Calculated properties

| Formula | Symmetry | Theory | Spectral width of the indefinite-permittivity range [eV] | Average imaginary part of the interband relative permittivity (800–2500 nm) |
|---|---|---|---|---|
| Ca3 Rh1 Zn1 | Pmmn, no. 59 | r²SCAN | 0.00 | 27 |
| In3 Ni2 Sr3 | Cmcm, no. 63 | r²SCAN | 0.00 | 35 |
| Ba2 Bi3 Li1 Pd4 | P4̄m2, no. 115 | r2SCAN+rVV10 | 0.00 | 25 |
| Nb1 P1 V1 | Pnma, no. 62 | r²SCAN | 0.00 | 46 |
| Cu3 La3 Zn1 | Cmcm, no. 63 | r²SCAN | 0.00 | 60 |
| Ga8 Ru1 Zr2 | P4/mmm, no. 123 | r²SCAN | 0.00 | 32 |
| La2 Rh1 Zn5 | Cmcm, no. 63 | r²SCAN | 0.00 | 58 |
| Cs2HgCl | Cmcm | r2SCAN+rVV10 | 1.02 | 3.2 |